Relaxed structures from a DFT study of one impact of a neutral 25 eV He atom on fluorinated monoclinic HfO2(-111), with 18.3 F per nm²; incident along the normal, aimed at a point 0.1 Å from the highest Hf atom, on a line that passes 0.54 Å from F 1.8 Å above the top and 0.10 Å from Hf at the top

They can include metastable forms, forms that only their symmetry keeps from distorting, and reference structures, such as a clean host or a free molecule. Many lattices were held, and may come from another functional. Learned potentials proposed many of the starting structures, and made any amorphous part.

A slab after an impact (48 F, 36 Hf and 48 O atoms), relaxed in r2SCAN with the first 45 atoms held:
132
Lattice="11.8704 0 0 -4.9449 11.0328 0 0 0 24.8" pbc="T T F"
F 9.338 1.95 2.002
F 3.736 5.632 2
F -1.868 9.308 2
F 6.496 1.331 2.55
F 0.893 5.012 2.549
F 7.156 8.689 2.55
F 2.478 2.905 2.79
F 8.741 6.584 2.793
F 3.136 10.257 2.793
F -0.059 2.375 2.91
F 6.208 6.051 2.912
F 0.603 9.726 2.913
F 7.902 3.656 3.112
F 2.297 7.333 3.113
F -3.308 11.009 3.113
F 10.588 0.273 3.436
F 4.982 3.952 3.436
F -0.624 7.63 3.437
O 4.238 0.622 3.831
Hf 9.644 2.478 3.787
O -1.368 4.301 3.831
Hf 4.039 6.155 3.787
O 4.898 7.978 3.832
Hf -1.566 9.832 3.787
Hf 6.326 0.195 4.047
Hf 0.721 3.875 4.045
Hf 6.986 7.552 4.046
Hf 3.796 2.488 4.232
Hf -1.809 6.166 4.234
Hf 4.457 9.844 4.234
F 8.348 0.873 4.5
F 2.743 4.551 4.499
F -2.862 8.229 4.502
Hf 0.484 0.349 4.714
Hf 6.749 4.027 4.713
Hf 1.144 7.705 4.713
F 1.806 2.053 4.871
O 5.873 2.157 4.941
F 8.072 5.729 4.874
O 0.267 5.835 4.941
F 2.467 9.407 4.875
O 6.533 9.512 4.942
O -0.677 2.062 5.205
O 5.588 5.74 5.205
O -0.017 9.419 5.206
O 8.496 3.225 5.462
O 2.891 6.905 5.462
O -2.713 10.583 5.462
O 3.809 2.912 6.175
O -1.795 6.592 6.175
O 4.47 10.271 6.176
O 6.594 0.195 6.475
O 0.993 3.876 6.477
O 7.255 7.556 6.477
O 0.208 0.252 6.824
O 6.472 3.931 6.821
O 0.869 7.607 6.824
Hf 5.503 1.971 7.091
Hf -0.104 5.649 7.094
Hf 6.158 9.328 7.094
O 4.206 0.42 7.293
Hf -0.295 2.313 7.302
O -1.398 4.097 7.287
Hf 5.969 5.99 7.302
O 4.865 7.776 7.288
Hf 0.365 9.667 7.304
O 9.634 1.678 7.539
Hf 8.525 3.463 7.524
O 4.024 5.357 7.53
Hf 2.921 7.142 7.525
O -1.581 9.035 7.532
Hf -2.685 10.82 7.523
Hf 8.34 0.131 7.729
Hf 2.737 3.806 7.726
Hf -2.869 7.485 7.723
O 1.762 1.851 7.999
O 8.026 5.53 7.992
O 2.423 9.208 8
O 7.241 1.898 8.316
O 1.634 5.576 8.333
O -3.973 9.255 8.33
O 4.436 2.861 8.655
O -1.176 6.536 8.653
O 5.086 10.213 8.657
O -0.271 2.546 9.365
O 5.988 6.219 9.362
O 0.388 9.901 9.365
O 2.625 0.026 9.638
O 8.9 3.72 9.635
O 3.289 7.383 9.637
O 2.367 3.625 9.878
O -3.242 7.306 9.874
O 3.018 10.982 9.891
F 0.168 0.042 9.987
F 6.444 3.712 9.996
F 0.829 7.397 9.987
Hf 1.482 1.763 10.099
Hf 7.744 5.444 10.088
Hf 2.14 9.114 10.097
F 5.515 1.202 10.374
F -0.097 4.884 10.365
F 6.169 8.556 10.374
Hf 4.445 3.277 10.595
Hf -1.167 6.949 10.596
Hf 5.1 10.628 10.598
Hf 1.922 5.579 10.808
Hf -3.677 9.262 10.8
Hf 7.523 1.889 10.854
O 9.619 1.465 11.006
O 4.02 5.146 11
O -1.585 8.822 10.997
Hf -1.418 3.3 11.062
Hf 4.848 6.98 11.085
Hf -0.757 10.654 11.072
F 3.251 1.819 11.402
F -2.37 5.504 11.406
F 3.912 9.167 11.409
F 0.348 2.133 11.713
F 6.621 5.832 11.712
F 1.009 9.496 11.715
F 5.769 2.844 12.044
F 8.35 3.364 11.98
F 0.157 6.533 12.037
F 2.726 7.05 11.963
F 6.423 10.218 12.037
F -2.866 10.727 11.964
F 1.794 4.45 12.316
F 8.057 8.142 12.315
F 7.398 0.76 12.357
F 4.529 0.157 12.848
F -1.055 3.857 12.827
F 5.156 7.469 12.882
